{"compound": "TiIr", "space_group": "Cmcm, no. 63", "method": "DFT-r2SCAN", "Ti 3d contribution to N(E_F) in states per eV per Ti atom": 0.94, "Ir 5d contribution to N(E_F) in states per eV per Ir atom": 0.28}
{"compound": "FeNbO3F", "space_group": "P21/m", "method": "r2SCAN+U", "modulus of rigidity (G) [GPa]": 48.0, "Young's modulus of elasticity [GPa]": 128, "Poisson ratio": 0.33, "D_calc [g/cc]": 4.78, "bulk modulus of elasticity [GPa]": 115, "Ranganathan–Ostoja-Starzewski anisotropy index": 1.4}
{"compound": "Pd6In3Ga", "space_group": "P21/m, no. 11", "method": "DFT-r2SCAN", "mean Bader basin volume V_Bader of Pd [Å³]": 17.4, "mean Bader basin volume V_Bader of In [Å³]": 15.7, "mean Bader basin volume V_Bader of Ga [Å³]": 12.2}
{"compound": "C4H12CuN8", "space_group": "P-1, no. 2", "method": "r2SCAN+rVV10 shifted to the HSE06 gap", "refractive index at 589 nm in a direction 57° from the b axis": 1.62, "principal index of refraction at λ = 589 nm with vibration direction 29° from c": 1.88, "refractive index at 589 nm in a direction 32° from the a axis": 1.96}